First-principles data

Sc5Si3 (P63/mcm, no. 193), Mg_Sc defect (15-fold site), 1 in 20 by PET-OMat-S (machine-learned potential) => energy of substitution 1.05 eV
Y5HfP6 (010) (C2/m, no. 12), 17.6 Å film by HSE => near-Fermi-level density of states (DOS, window half-width ≈ 0.2 eV) 0.156 states/eV per atom
Hf2Zr2NbS10 (P-3m1, no. 164), V_Zr⁰ defect, 45-atom cell by r2SCAN+D3(BJ) => average nearest-neighbor outward relaxation at the defect site -0.268 Å, maximum host-atom displacement 1.033 Å
Ca2Zn7Cu5Ge4 (Fmm2, no. 42) by PET-OMat-S (machine-learned potential) => formation energy per atom -0.19 eV/atom